Simulation summary

crystal & space group & system & method & remark & hole mass (harmonic mean over directions) [m_e] \\
\hline
C10H10Cl4N2Pt & C2/m & at 3 GPa & DFT-LDA & doubtful & 3.556 \\
CsGeS$_5$Ta & No. 2 & (001) plane strained biaxially by +3.6% & GGA-PBEsol & doubtful & 1.947 \\